Simulation summary

The reaction O-SiH3* + H2O + H2O → O-SiH2(OH)* + H2 + H2O (co-reactant's ligand exchange; following O-H* + SiH3(NiPr2) → O-SiH3* + HNiPr2; the grafted Si is bonded to one O of the surface) on α-cristobalite SiO2(101) with single silanols (one OH per surface Si) at 4.9 per nm² (1.63 nm² surface cell) was studied in RPBE//r²SCAN+rVV10 (remark: not checked against measurements), where its ΔE_coads, both molecules before reaction, negative means bound equals -0.65 eV, its reaction energy with both reactants and products at infinite separation equals -0.81 eV, its E_rxn at the most stable site found (separated products vs. separated reactants) equals -1.04 eV, its energy change from separated reactants to products still adsorbed on the surface equals -1.12 eV and its total desorption energy of the two gaseous products equals 0.31 eV.
Within r²SCAN, amorphous WN with one W atom replaced by Ga (mean across local environments, one per site) (remark: not checked against measurements; a learned potential made the glass) is found to have an E_f of the substitutional defect relative to bulk Ga and bulk W of 1.03 eV.
Within r²SCAN, a Zn atom (bonded to 4 O; 2.47 Å from the defect) at an O vacancy holding one H (charge -1; as H on metal; the missing O was bonded to 1 Ga and 2 Zn; nearest metals Zn at 1.8 Å, Zn at 2.5 Å, Ga at 2.7 Å, Zn at 3.4 Å and Ga at 3.8 Å) in low-density a-InGaZnO4 model with ρ = 5.53 g·cm⁻³ (remark: not checked against measurements; a learned potential made the glass; metals trap two of the electrons, and in HSE06 such forms are almost never as stable as charge +1; without the cell's charged background, about 0.2 eV higher per unit of positive charge; with the core hole its sign may differ) is found to have a Zn 1s binding energy shift in the initial-state approximation, relative to the Zn mean in the pristine film of 0.10 eV and an initial-state chemical shift of the Zn 1s XPS binding energy from the same atom's defect-free value of 0.48 eV.
N2 as a molecular interstitial in an amorphous oxide with cation composition Ga:Zn = 1:5 (adjacent to a void, where the 0 charge state is an intact N2 molecule with one N coordinated to no cation and the other to Zn at 2.45 Å, EF at the conduction band edge, with respect to gaseous N2) was studied in HSE (remark: a learned potential made the glass; not checked against measurements; without dispersion; one site in one model), where its formation energy at charge 0 equals 0.57 eV.
gaseous AlHF2 was studied in ωB97M-V//r²SCAN+rVV10 (remark: only r2SCAN+rVV10 has a lab check's verdict), where its ΔE_dimerization per dimer (negative if bound) equals -2.00 eV.
Within r²SCAN+rVV10, w-AlN:Yb with Yb at 4.17% of cation sites (stress-free, Al46Yb2N48 SQS supercell, one configuration) is found to have an ε⊥^S (static, E ⊥ c) of 8.00 and a static k value along c at fixed strain of 9.51.
Within RPBE + transition-state theory with a kT/h prefactor, an O vacancy near the interface of amorphous HfO2 on amorphous Al2O3 (0.9 Å into the amorphous HfO2 from interface 1, total charge 0, reaction: among the atoms of the O vacancy + H2, a step that breaks Hf-H, Hf-H and Al-H and forms Hf-H, Hf-H and Al-H) (remark: one path at one site in one model; a more direct path may be much lower; not checked against measurements) is found to have a lg(kf/s⁻¹), ZPE-corrected, at 125 °C of -8.0, a lg(kf/s⁻¹), ZPE-corrected, at 400 °C of 0.8, a base-10 logarithm of the reverse rate constant (s⁻¹) including zero-point energy at 125 °C of -8.0 and a base-10 logarithm of the reverse rate constant (s⁻¹) including zero-point energy at 400 °C of 0.8.
The point defect Sb(Al) in ordered Sc0.125Al0.875N (space group Cm) (ordered alloy, Wyckoff position 2a, coordinated by 4 N at an average distance of 1.91 Å) was studied in r²SCAN with HSE06 band edges, where its most positive stable charge state equals 2 e and its minimum stable charge state equals -2 e.
CaRh2P2 (space group I4/mmm) (r2SCAN lattice parameters and atomic positions) was studied in r²SCAN with spin–orbit coupling + Boltzmann transport with a constant mean free path (remark: not checked against measurements), where its relative resistivity change in a transverse magnetic field (orbital effect, averaged over three axes, B times mean free path of 100 T nm) equals 1.5 %, its relative resistivity change in a transverse magnetic field (orbital effect, averaged over three axes, B times mean free path of 1000 T nm) equals 57 %, its orbital LMR at B × MFP = 100 T nm (mean of three axes) equals 0.63 % and its orbital LMR at B × MFP = 1000 T nm (mean of three axes) equals 13 %.
Within B2GP-PLYP-D3(BJ)//ωB97X-D3(BJ), Ta–I bond cleavage on electron attachment to gas-phase TaI giving I⁻ and neutral Ta (remark: not checked against measurements; includes a large, rough spin-orbit shift; a ground state's spin is unsure; an atom's spin-orbit lowering may be too small) is found to have a minimum energy thermochemically required for the reaction at 0 K of -0.42 eV.
Within ωB97M-V/C-PCM//B3LYP-D4, the breaking of the Si-N bond by F⁻(aq) in silicon nitride modeled as the cluster Si(NH2)2F-NHSiH3 (no further explicit waters, etchant at 1 mol/L, associative path) (remark: this method missed its lab check; the change with temperature is unreliable; with so few waters the separated reactants lie too high, so the etchant seems too reactive; ωB97M-V's Si-N barriers are far below those from measured etch rates) is found to have a log₁₀(k_TST/s⁻¹) per bond (80 °C, [etchant] = 1 M) of -5.6.
N-doped 3C-SiC (F-43m, 7.6×10²⁰ cm⁻³, 1.56% of C sites substituted) (periodic neutral impurities, r2SCAN lattice of the undoped host, spin-orbit coupling neglected) was studied in LAK on r²SCAN geometries (remark: not checked against measurements), where its εF − εc equals 0.400 eV.